Computed values

Ta3W13 [Amm2, orthorhombic], uniaxial strain ε = +1% along [010]
functional: r²SCAN
density of states within about 0.4 eV of the Fermi level: 0.364 states/eV per atom
energy relative to the unstrained cell: 1.709 meV/atom
uniaxial stress, positive in tension: 3.466 GPa

Hf5TiRh8In2 [P2/m]
functional: GGA-PBEsol
density of states within about 0.4 eV of the Fermi level: 0.732 states/eV per atom

Cr2TiNbN4 [P2/m], spins 120° spiral
functional: LDA
density of states within about 0.4 eV of the Fermi level: 0.569 states/eV per atom
largest spin moment on one atom: 1.778 μB
energy relative to the parallel start: 19.47 meV per Cr atom

Cu2GeTe3 [Cm, monoclinic]
functional: HSE12
density of states within about 0.4 eV of the Fermi level: 0.237 states/eV per atom

ZrCoSi [Pnma, orthorhombic], under biaxial strain of +1.5% in the (100) plane
functional: HISS
density of states within about 0.4 eV of the Fermi level: 0.432 states/eV per atom
energy relative to the unstrained cell: 7.871 meV/atom
mean in-plane stress, positive in tension: 5.671 GPa

Mg2Cu3Ge [P6_3/mmc, hexagonal]
functional: WC
density of states within about 0.4 eV of the Fermi level: 0.232 states/eV per atom

Cr4Fe2AlGa [Pmmn], -3% biaxial strain in the (010) plane, other dimensions held
functional: LDA
density of states within about 0.4 eV of the Fermi level: 0.767 states/eV per atom

B2Al5As4Bi3 [R3m, rhombohedral]
functional: r²SCAN
density of states within about 0.4 eV of the Fermi level: 0.102 states/eV per atom

URh2Si2 [Fmmm, orthorhombic], +2.25% equibiaxial strain in (110), other strain components zero
functional: HSE
density of states within about 0.4 eV of the Fermi level: 0.348 states/eV per atom
largest spin moment on one atom: 2.154 μB
expt.: unstrained URh2Si2 (ThCr2Si2 type, I4/mmm): ordered moment 1.95 μB (for U)

Ti2Ni12Si7 [P-3]
functional: r²SCAN
density of states within about 0.4 eV of the Fermi level: 0.556 states/eV per atom

MoWSi4 [P4/nmm, tetragonal]
functional: HSE
density of states within about 0.4 eV of the Fermi level: 0.052 states/eV per atom

Ru4CoPtAl6 [P4/mmm, tetragonal], under biaxial strain of +1% in the (001) plane
functional: AM05
density of states within about 0.4 eV of the Fermi level: 0.633 states/eV per atom